Crystal; Space group; Case; Theory; Remark; Phonon thermal conductivity at 300 K and a defect density of 1 × 10²¹ cm⁻³ [W/mK]
monoclinic zirconium dioxide; P2₁/c; vacant O lattice site, O site with CN = 3, q = +2, excl. free-carrier scattering, direction-averaged; HSE06 (partly with r2SCAN force constants) + T-matrix and Boltzmann transport; "the same calculation in r2SCAN missed its lab check on dopants that give free carriers; the defect's scattering is probably a little low; the host's anharmonic force constants fit less well than usual; a lower structure may have been missed; this charge state may not be the stable one"; 5.07